Calculated properties

At the HSE06-D3(BJ)//r²SCAN+rVV10 level, the etch step (*O)Si(OH)3 + H2O(g) + H2O(g) → *OH + H2O(g) + Si(OH)4(g) (H2O breaking the last Si-O back bond, with a second H2O as the proton's relay; once the site has reacted with 2 H2O) on amorphous SiO2 with 1.4 free OH per nm² (at the Si that starts bonded to O at 1.62, O at 1.62, O at 1.63 and O at 1.64 Å, whose 1.64 Å bond breaks, 1.45 nm² cell) (remark: one patch of a glass that a learned potential made; one site of one small amorphous model; the surface is metastable, as it has a lower form) shows a calculated gap of the thin slab with its surface states (before the step) of 6.78 eV, a highest occupied level of the slab (before the step, relative to vacuum) of -8.89 eV, a lowest unoccupied level of the slab (before the step, relative to vacuum) of -2.11 eV, a calculated gap of the thin slab with its surface states (at the transition state) of 6.70 eV, a calculated gap of the thin slab with its surface states (after the step, with any gaseous product gone) of 6.78 eV and a highest occupied level of the slab (after the step, with any gaseous product gone, relative to vacuum) of -8.38 eV.